bare Al(111) slab, F atom (in CF; bonded to C) of reacted CF2 (split into CF (on Al) and F (on Al)), adsorbate coverage of 0.91 per nm² by r2SCAN ΔSCF on r2SCAN+rVV10 geometries (remark: its lab check passed, but had no case like this; other products may be lower) -> Fermi-referenced F 1s XPS binding energy calibrated to a single measured peak 685.08 eV
lone iridium atom on a free-standing one-layer GaS membrane with one missing S atom in the top face by rev-vdW-DF2 on r2SCAN+rVV10 geometries (remark: not checked against measurements; a trap on the path costs more to leave; from below, a trap on the path costs more to leave; the highest hop lies on one face, not in the crossing) -> out-of-plane diffusion barrier across the sheet from the top side, from the landing site 3.63 eV, ΔE‡ for upward passage through the sheet, relative to the landing site on the lower face 0.13 eV
monoclinic HfO2 (space group P21/c, no. 14), Sn replacing Hf (SnHf), total spin moment of 1 μB in the -1 charge state and 0 μB in the -2 charge state by DFT-HSE06 (remark: one charge is never the lowest (negative U); the host also self-traps holes; such barriers missed their lab check, and real ones can be far lower) -> Marcus activation energy for hole capture by the defect in charge state -2 2.23 eV
ordinary-density a-SiO2 constructed with a bond-switching algorithm, one H2 molecule, bottleneck of one cell, d(center–nearest atom) = 2.53 Å in the unperturbed host, guest–host d_min = 2.58 Å for H···O by rev-vdW-DF2 on r2SCAN+rVV10 geometries (remark: the same calculation in r2SCAN+rVV10 missed its lab check on average over such films; the glass is a bond-switching model) -> permeation energy barrier ΔE_perm (top of the easiest pathway through the glass, with the free gas as zero) 0.08 eV, overall diffusion barrier along the optimal minimum-energy path (MEP) through the glass, referenced to the lowest-energy site 0.22 eV
amorphous InGaZnO_x (In/Ga/Zn molar ratio 3/1/2), Zn atom (bonded to 4 O; 3.20 Å from the defect) at an O vacancy holding two H (charge 0; as two H on metals; the missing O was bonded to 2 In and 1 Ga; nearest metals Ga at 1.8 Å, In at 2.1 Å, In at 2.4 Å, Ga at 3.4 Å and Zn at 3.5 Å) by HSE06 on r2SCAN geometries (remark: such values missed their lab check; a learned potential made the glass) -> C_Q(⁶⁷Zn) 20.2 MHz
beta-Si3N4 (space group P63/m, no. 176), Ta interstitial (Ta_i), charge +1, spin 1, about S6 symmetry, nucleus: N with 3 Si at 1.76 to 1.77 Å and 1 Ta at 2.41 Å, 2.41 Å from the atom with the most spin, mean of 6 alike by DFT-HSE06 -> ¹⁴N Fermi contact hyperfine constant -0.69 MHz, dipolar hyperfine coupling T of ¹⁴N (A∥ = A_iso + 2T) -0.18 MHz, ¹⁴N quadrupole coupling constant e²qQ/h -1.30 MHz, η 0.25, spin density integrated over the atom's Voronoi cell 0.027 electrons, l = 1 component of the spin population in the atom's PAW sphere -0.004 electrons
gas-phase EI fragmentation BH2(NH2) + e⁻ → [BH(NH2)]⁺ + H + 2e⁻ by B2GP-PLYP-D3(BJ)//ωB97X-D3(BJ) (remark: not checked against measurements) -> Eth (thermochemical, 0 K) 11.33 eV
gas-phase reaction WCl3(OH)3 → WCl2(OH)3 + Cl by ωB97M(2)//PBE0-D3(BJ) -> bond dissociation enthalpy at 298 K 242.3 kJ mol⁻¹
amorphous Ga2O3 (a-Ga2O3), Ga atom (neighbours O at 1.89, 1.92, 1.98, 2.00 and 2.01 Å; nearest metal Ga at 2.93 Å; 3.21 Å from the defect) at interstitial H (charge +1; as a hydroxyl; nearest metals Ga at 2.4 Å, Ga at 2.5 Å, Ga at 2.6 Å, Ga at 2.7 Å and Ga at 3.2 Å) by DFT-r2SCAN (remark: not checked against measurements; a learned potential made the glass; without the cell's charged background, about 0.2 eV higher per unit of positive charge; with the core hole its sign may differ) -> initial-state chemical shift of the Ga 1s binding energy from its mean in the defect-free film 0.24 eV, change in the atom's initial-state Ga 1s binding energy on introducing the defect 0.32 eV
interstitially dissolved oxygen at the asymmetric 64° boundary between (8 -9 1 12) and (3 2 -5 -18) facing planes in hcp ruthenium, rank 30 among 159 sites, lowest MLIP energy first, solute density 0.8 nm⁻² by DFT-r2SCAN (remark: not checked against measurements) -> energy change on moving the solute from its most stable site in bulk Ru to this site (negative if bound) -1.85 eV
dissociative electron capture by gaseous RuOI2 to give RuOI + I⁻ by CCSD(T)//ωB97X-D3(BJ) (remark: not checked against measurements; some of this molecule's thresholds have a large triples correction; a ground state's spin is unsure) -> Eth (thermochemical, 0 K) -0.33 eV
Al_Ir in a-Ir45Ta55, average over sites by DFT-r2SCAN (remark: not checked against measurements; a learned potential made the glass; only 2 sites gave a value) -> formation energy of the substitutional atom, bulk Al and Ir references 0.09 eV